Simulation summary

compound & symmetry & system & theory & remark & surface energy [J/m²] \\
\hline
CrB-type AlHf(110) surface & - & thickness t = 9.3 Å & vdW-DF-cx & doubtful: it includes the strain energy of another functional's geometry & 2.4 \\
Pd$_{3}$VTi$_{4}$(110) surface & P4/mmm, no. 123 & thickness t = 4.1 Å & LDA & doubtful: it includes the strain energy of another functional's geometry & 2.3 \\